DFT results

| Compound | Space group | Theory | Result |
|---|---|---|---|
| C26H20N2O2S4 | P-1, #2 | r2SCAN+rVV10 | mh* (5° from a) 3.2 m_e; hole effective mass at 3° from the b axis 6.3 m_e |
| InGa2TiBr6 | P-1, #2 | r2SCAN+U+rVV10 | effective mass of holes at an angle of 24° to [111] 0.27 m_e; mh* (12° from c) 0.46 m_e; effective mass of holes at an angle of 5° to [1−10] 7.9 m_e |
| CsAgBeCl4 | P2_1/m, #11 | r2SCAN+rVV10 | hole eff. mass (a direction) 0.95 m_e; m*h,b 5.5 m_e |
| Rb3Ge2Br7 | P2_1/c, #14 | r2SCAN+rVV10 | mh* (4° from a) 2.8 m_e; hole effective mass at 4° from the normal to the ab plane 3.9 m_e; m*h,b 4.1 m_e |
| C20H24Cl2N8Ru | I4, #79 | r2SCAN+rVV10 | effective hole mass along the crystallographic c axis 14 m_e |
| NaBi3O4I2 | Amm2, #38 | r2SCAN | m*h,b 0.65 m_e; hole eff. mass (a direction) 0.79 m_e |
| Sr2NdPaS6 | P2_1/c, #14 | r2SCAN+rVV10 | hole effective mass at 4° from the normal to the ab plane 0.74 m_e; mh* (4° from a) 4.9 m_e; m*h,b 5.0 m_e |
| NaPb2BiSe4 | P2/m, #10 | r2SCAN+rVV10 | hole effective mass mh* at 15° from the (100) normal 0.43 m_e; m*h,b 1.1 m_e; mh* (15° from c) 1.3 m_e |
| PuBr4 | C2/m, #12 | r2SCAN+rVV10 | mh* (3° from a) 0.68 m_e; m*h,b 2.6 m_e; hole effective mass at 3° from the normal to the ab plane 4.0 m_e |
| K2BaSb2O7 | I4/mmm, #139 | r2SCAN | hole effective mass in the ab plane 3.3 m_e; effective hole mass along the crystallographic c axis 5.6 m_e |
| Tl4Pm3YS8 | R-3m, #166 | r2SCAN+rVV10 | hole effective mass in the ab plane 0.53 m_e; effective hole mass along the crystallographic c axis 0.22 m_e |
| Li2MnNpCl8 | P2/m, #10 | r2SCAN+U+rVV10 | m*h,b 2.7 m_e; mh* along [101] 12 m_e |
| C4H10BrNO | P2_1/c, #14 | r2SCAN+rVV10 | mh* (2° from a) 7.4 m_e; hole effective mass at 2° from the normal to the ab plane 44 m_e; m*h,b 48 m_e |
| NaH2SeI | Pmma | r2SCAN+rVV10 | effective hole mass along the crystallographic c axis 0.61 m_e; m*h,b 1.6 m_e; hole eff. mass (a direction) 2.9 m_e |
| Rb2CuTaS4 | Fddd, #70 | r2SCAN+rVV10 | hole eff. mass (a direction) 1.2 m_e; m*h,b 6.5 m_e |
| Cs2SrI4 | C2/m | r2SCAN+rVV10 | mh* along [10−1] 0.51 m_e; m*h,b 1.9 m_e; effective mass of holes at an angle of 22° to [101] 3.0 m_e |
| La2NiGaO6 | C2/m, #12 | r2SCAN+U | hole effective mass mh* at 11° from the (100) normal 0.52 m_e; mh* (11° from c) 1.7 m_e; m*h,b 2.3 m_e |
| K2Ti2S5 | C2/c | r2SCAN | mh* (4° from a) 1.9 m_e; m*h,b 2.7 m_e; hole effective mass at 4° from the normal to the ab plane 6.9 m_e |
| Ruddlesden-Popper SrSm2Al2O7 | - | r2SCAN | hole effective mass in the ab plane 0.98 m_e |
| CaFe3F9 | P21/m | r2SCAN+U | effective mass of holes at an angle of 22° to [10−1] 47 m_e |
| Rb2TlTaS4 | I-4, #82 | r2SCAN+rVV10 | hole effective mass in the ab plane 3.2 m_e; effective hole mass along the crystallographic c axis 2.9 m_e |
| ordered SrW0.5Mo0.5O3 | P2_1/c, #14 | r2SCAN+U | m*h,b 1.4 m_e; hole eff. mass (a direction) 1.9 m_e |
| Ca2ZnO3 | Cmc2_1, #36 | r2SCAN | effective hole mass along the crystallographic c axis 0.82 m_e; m*h,b 45 m_e |
| ordered Ba0.8Sr0.2Te | R-3m, #166 | r2SCAN+rVV10 | hole effective mass in the ab plane 0.70 m_e; effective hole mass along the crystallographic c axis 0.80 m_e |